Calculated properties

| Formula | Symmetry | Method | Formation energy [eV per atom] |
|---|---|---|---|
| tetragonal Ag2 Cu1 Sn1 Te4 | I-42m, tetragonal | SevenNet-l3i5 (machine-learned potential) | -0.13 |
| DyTi2Co2 | I4/mmm | DFT-PBEsol | -0.28 |
| orthorhombic Au2 Nb1 | Immm, orthorhombic | DFT-PBEsol | -0.16 |
| HfCu4Zn | F-43m | PET-OMat-S (machine-learned potential) | -0.14 |
| tetragonal As4 B2 In1 Sc1 | I-42m, tetragonal | BEEF-vdW | -0.01 |
| monoclinic Bi4 Cd1 Sr4 Zn1 | Cm, monoclinic | r2SCAN+D3(BJ)-ATM+SOC | -0.85 |
| monoclinic Ca2 O8 Sn3 | C2/m, monoclinic | mBEEF | -2.37 |
| AgCuCdGeS4 | I-4 | rSCAN | -0.49 |
| cubic Hg1 Pb3 Se4 | P-43m, cubic | PET-OMAD-S (machine-learned potential) | -0.25 |
| Ta4ZnC2P | P-6m2 | MACE-MPA-0 (machine-learned potential) | -0.57 |
| orthorhombic C1 N2 Zr3 | Immm, orthorhombic | PET-OMat-S (machine-learned potential) | -1.56 |
| tetragonal Ag2 Au1 Cu1 Ga8 | I4/mmm, tetragonal | hybrid DFT (HSE06) | -0.05 |
| AgAuZnGeSe4 | I-4 | PET-OMAD-S+D3(BJ) (machine-learned potential) | -0.16 |
| CsNbO3 | R3m | DFT-PBEsol | -2.46 |
| orthorhombic Cd1 Se2 Te1 Zn2 | Cmc21, orthorhombic | PET-OMAD-S+D3(BJ) (machine-learned potential) | -0.47 |
| hexagonal Al1 Cu1 Ti1 | P63/mmc, hexagonal | vdW-DF3-opt1 | -0.32 |